| compound | symmetry | case | observed | method | remark | static relative permittivity |
|---|---|---|---|---|---|---|
| Li3AgH4Se4 | P2, monoclinic | - | - | DFT-PBEsol | - | 6 |
| Mg2GeO4 | Fd-3m | on the lattice of Mg2SiO4 | - | DFT-PBEsol | - | 8 |
| La3NbO7 | Pnma | +2.4% biaxial strain in the (100) plane, other dimensions held | - | DFT-r2SCAN | - | 35 |
| InPS2Se2 | P1, triclinic | - | - | DFT-PBEsol | - | 11 |
| rocksalt lithium chloride | Fm-3m, cubic | - | static permittivity = 11.05 (NaCl type) | DFT-PBEsol | - | 11 |
| K2CdCl4 | C2/m, monoclinic | - | - | DFT-PBEsol | - | 8 |
| Na2Ge4O9 | Pca21 | - | - | DFT-r2SCAN | - | 9 |
| KSrCO3F | P-6m2, hexagonal | (0001) biaxial strain, ε∥ = -3%, ε⊥ = 0 | - | DFT-PBEsol | - | 9 |
| Na2GeN2 | C2/m, monoclinic | - | - | DFT-PBEsol | doubtful | 8 |
| CuInBr4 | I-4, tetragonal | - | - | DFT-PBEsol | doubtful | 7 |
| Mg3STe2 | Imm2 | - | - | DFT-PBEsol | - | 8 |
| La3CuZrS7 | P63 | - | - | DFT-r2SCAN | - | 15 |
| CaBePH | P3m1, trigonal | - | - | DFT-PBEsol | - | 15 |
| tetragonal magnesium fluoride | - | +2% (110) biaxial strain | unstrained MgF2 (P42/mnm): static permittivity = 5.1 (ceramic, hot-pressed) | DFT-r2SCAN | - | 5 |
| Rb2SnSb2 | Ibam, orthorhombic | - | - | DFT-PBEsol | doubtful | 14 |
| BaMgS2 | Pmmn, orthorhombic | - | - | DFT-PBEsol | - | 14 |
| gallium tantalate | Cmmm, orthorhombic | - | - | DFT-PBEsol | - | 43 |
| CsMg2Cd2As3 | P-4m2 | - | - | DFT-PBEsol | doubtful | 18 |
| CsClF | I4/mmm | - | - | DFT-PBEsol | - | 9 |
| lithium azide | R-3m, rhombohedral | applied [0001]–[1-100] shear of +2.25% | - | DFT-PBEsol | - | 9 |
| FrK2NbO4 | I-42m | - | - | DFT-PBEsol | - | 11 |
| lanthanum copper oxyselenide | P4/nmm, tetragonal | - | - | DFT-r2SCAN | - | 20 |
| NaLi2IrH6 | P-3m1, trigonal | - | - | DFT-PBEsol | - | 8 |
| MgSnC2N4 | R-3m, rhombohedral | - | - | DFT-PBEsol | - | 33 |